Computed values

WTiO5(010) surface (Cm, No. 8), 9.4 Å thick film by HISS → calculated lowest direct band-gap energy E_dir 3.696 eV
CrTaP (P31m, No. 157), neutral oxygen interstitial (O(i)), calculated in a cell of 27 atoms by PBEsol → density of electronic states g(E) within roughly 0.4 eV on either side of the Fermi level 0.556 states/eV per atom, net magnetic moment of the simulation cell (spin only) 0.000 μ_B, maximum atom-resolved spin moment 0.000 μ_B
NbHf2Sb (P4/mmm, No. 123), tantalum replacing niobium (Ta(Nb)), 1/8 substitution by r²SCAN → density of electronic states g(E) within roughly 0.4 eV on either side of the Fermi level 0.614 states/eV per atom
Co2PdNi (P-6m2), (11-20) surface, 5.1 Å film by r²SCAN → magnetic moment 1.3 Bohr magnetons per atom
rhombohedral NaN3(10-10) surface, 5.3 Å thick film by rev-vdW-DF2 → electron affinity (EA) 2.7 eV
Bi2CaO6 (P-31m, No. 162) by r²SCAN → cell parameter a 5.534 angstrom, cell parameter along the c axis 4.999 angstrom
IrNaS2 (R-3m, No. 166), neutral sodium vacancy defect (Vac(Na)), relative to the pure elements, supercell of 28 atoms by WC (remark: doubtful: it includes the strain energy of another functional's geometry) → defect formation energy 1.8 eV
ordered CsAl0.25Ga0.75H2 (Cm, No. 8) by RS-DDH → calculated E_g 1.7 eV
BaLi2AsP (Fmm2, No. 42) by PET-OMAD-S (machine-learned potential) → G_Hill 38.28 GPa, isotropic Young's modulus in the Voigt–Reuss–Hill (VRH) scheme 89.34 GPa, Li2BaAs2–Li2BaP2 mixing energy (I4/mmm endmembers as reference) 7.799 meV/atom, Poisson's ratio (Voigt–Reuss–Hill average) 0.167, speed of sound (longitudinal, polycrystalline) 4.780 km s⁻¹, isotropic aggregate V_S 3.023 km s⁻¹
MoTiW2Te8 (P-6m2, No. 187), neutral oxygen interstitial (O(i)), calculated in a cell of 36 atoms by HSE06 → density of electronic states g(E) within roughly 0.4 eV on either side of the Fermi level 0.156 states/eV per atom
MnP-type SnPd(110) surface, 6.6 Å thick film by HSE06 (remark: doubtful: it includes the strain energy of another functional's geometry) → surface energy 1.2 J m⁻²
ordered Mo0.75W0.25Pt (Fmm2, No. 42) by PET-OMAD-S (machine-learned potential) → isotropic aggregate V_S 2.863 km s⁻¹, Θ_D (elastic) 386.4 K